Simulation summary

P63/mmc WSe2(0001) on Fm-3m YN(100) was studied in r2SCAN+rVV10, where its work of separation (WoS) equals 0.506 J/m2, its minimum interfacial distance equals 3.21 Å and its interface dipole equals 0.520 eV.
hexagonal TaB2(0001) on a fcc Pt(111) substrate, coincidence cell 4 was studied in r2SCAN+rVV10, where its work of separation (WoS) equals 6.12 J/m2, its minimum interfacial distance equals 2.49 Å and its contact potential equals -0.955 eV.
Within r2SCAN+rVV10, cubic RbI(110) on an orthorhombic YAlO3(100) substrate is found to have a work of separation (WoS) of 0.752 J/m2, a minimum interfacial distance of 2.89 Å and an interface dipole of -0.667 eV.
Within r2SCAN+rVV10, rhombohedral Al2O3(0001) on a hexagonal WSe2(0001) substrate is found to have a work of separation (WoS) of 0.410 J/m2, a minimum interfacial distance of 2.90 Å and an interface dipole of 0.489 eV.
R-3m Y2C(0001) on P63/mmc MoS2(0001) was studied in r2SCAN+rVV10 (remark: this method failed a lab check: work of separation), where its work of separation (WoS) equals 1.74 J/m2.
cubic CdS(110) on an antiperovskite Na3OCl(100) substrate was studied in r2SCAN+rVV10, where its work of separation (WoS) equals 0.815 J/m2, its minimum interfacial distance equals 2.11 Å and its interface dipole equals 0.866 eV.
R-3m RbLuO2(0001) on Fm-3m CeO2(111) was studied in r2SCAN+rVV10, where its work of separation (WoS) equals 0.493 J/m2, its minimum interfacial distance equals 3.27 Å and its interface dipole equals -3.10 eV.
Fm-3m TiN(100) on Fm-3m CsF(100) was studied in r2SCAN+rVV10 (remark: this method failed a lab check: work of separation), where its work of separation (WoS) equals 0.511 J/m2.
D03 LaMg3(100) on an α-W(111) substrate, coincidence cell 4 was studied in r2SCAN+rVV10, where its work of separation (WoS) equals 3.07 J/m2, its minimum interfacial distance equals 2.70 Å and its contact potential equals -0.821 eV.
orthorhombic Ta3N5(001) on a rhombohedral YI3(0001) substrate was studied in r2SCAN+rVV10, where its work of separation (WoS) equals 0.419 J/m2, its minimum interfacial distance equals 3.08 Å and its interface dipole equals 0.622 eV.
Within r2SCAN+rVV10, tetragonal CuAl2(101) on a hexagonal Ru(0001) substrate, coincidence cell 2 is found to have a work of separation (WoS) of 4.20 J/m2, a minimum interfacial distance of 2.43 Å and a contact potential of -0.417 eV.
orthorhombic TiSi(001) on a rhombohedral LaCuO2(11-20) substrate, coincidence cell 3 was studied in r2SCAN+rVV10 (remark: this method failed a lab check: work of separation), where its work of separation (WoS) equals 1.66 J/m2.
Within r2SCAN+rVV10, hexagonal Ta2GaC(0001) on a tetragonal WO3(001) substrate (remark: this method failed a lab check: work of separation) is found to have a work of separation (WoS) of 2.76 J/m2.
Within r2SCAN+rVV10, P4/mmm CoPt(001) on I-42m Cu2CdGeTe4(001) (remark: this method failed a lab check: work of separation) is found to have a work of separation (WoS) of 2.09 J/m2.
CsCl-type TbZn(111) on a trigonal Ag2BaS2(0001) substrate was studied in r2SCAN+rVV10 (remark: this method failed a lab check: work of separation), where its work of separation (WoS) equals 2.45 J/m2.
Within r2SCAN+rVV10, hexagonal Ru(0001) on an orthorhombic InSbS3(001) substrate (remark: this method failed a lab check: work of separation) is found to have a work of separation (WoS) of 2.15 J/m2.
C2/m As2Te3(100) on Fm-3m AgBr(100) was studied in r2SCAN+rVV10, where its work of separation (WoS) equals 0.351 J/m2, its minimum interfacial distance equals 2.76 Å and its interface dipole equals -0.713 eV.
Within r2SCAN+rVV10, face-centered cubic Ag(110) on an orthorhombic antiperovskite Sr3SiO(100) substrate (remark: this method failed a lab check: work of separation) is found to have a work of separation (WoS) of 1.49 J/m2.
Within r2SCAN+rVV10, orthorhombic BaMgF4(010) on an orthorhombic Sr2Ta2O7(010) substrate is found to have a work of separation (WoS) of 1.13 J/m2, a minimum interfacial distance of 2.45 Å and an interface dipole of 0.0153 eV.
hexagonal Hf5Si3(10-11) on a chalcopyrite AgGaTe2(101) substrate was studied in r2SCAN+rVV10 (remark: this method failed a lab check: work of separation), where its work of separation (WoS) equals 1.98 J/m2.
Within r2SCAN+rVV10, F-43m BN(110) on Pnnm CaBr2(110) is found to have a work of separation (WoS) of 0.188 J/m2, a minimum interfacial distance of 2.91 Å and an interface dipole of -0.000484 eV.
I4/mmm Bi2O2Se(112) on P21/c Ba3P14(011) was studied in r2SCAN+rVV10, where its work of separation (WoS) equals 0.465 J/m2, its minimum interfacial distance equals 2.65 Å and its interface dipole equals -0.00856 eV.
cubic LaPd3(111) on an α-W(111) substrate was studied in r2SCAN+rVV10, where its work of separation (WoS) equals 3.34 J/m2, its minimum interfacial distance equals 2.60 Å and its contact potential equals -0.580 eV.
Within r2SCAN+rVV10, tetragonal HfO2(001) on an α-Cr2O3(0001) substrate is found to have a work of separation (WoS) of 0.868 J/m2, a minimum interfacial distance of 1.94 Å and an interface dipole of 0.786 eV.
Within r2SCAN+rVV10, cubic C(100) on a HfO2(001) [Pbca] substrate is found to have a work of separation (WoS) of 2.52 J/m2, a minimum interfacial distance of 1.41 Å and an interface dipole of 1.07 eV.
Within r2SCAN+rVV10, cubic Ge(100) on a palmierite-type Sr3V2O8(0001) substrate is found to have a work of separation (WoS) of 0.611 J/m2, a minimum interfacial distance of 1.94 Å and an interface dipole of 3.06 eV.
Within r2SCAN+rVV10, hexagonal MoS2(0001) on an antifluorite Be2C(111) substrate is found to have a work of separation (WoS) of 0.833 J/m2, a minimum interfacial distance of 2.25 Å and an interface dipole of 1.04 eV.
cubic Laves phase YPt2(100) on a fcc Cu(100) substrate was studied in r2SCAN+rVV10, where its work of separation (WoS) equals 2.94 J/m2, its minimum interfacial distance equals 2.51 Å and its contact potential equals -0.120 eV.
Within r2SCAN+rVV10, fcc Pt(111) on a cubic HoTl(100) substrate, coincidence cell 4 is found to have a work of separation (WoS) of 5.10 J/m2, a minimum interfacial distance of 2.59 Å and a contact potential of 2.36 eV.
hexagonal CaP(10-10) on a tetragonal CuInS2(110) substrate was studied in r2SCAN+rVV10, where its work of separation (WoS) equals 1.35 J/m2, its minimum interfacial distance equals 2.28 Å and its interface dipole equals -2.05 eV.
cubic CoAl(110) on a hexagonal GaS(0001) substrate was studied in r2SCAN+rVV10 (remark: this method failed a lab check: work of separation), where its work of separation (WoS) equals 0.584 J/m2.
P-3m1 La2O2Se(01-11) on C2/c BiVO4(11-1) was studied in r2SCAN+rVV10, where its work of separation (WoS) equals 0.612 J/m2, its minimum interfacial distance equals 2.12 Å and its interface dipole equals 0.0112 eV.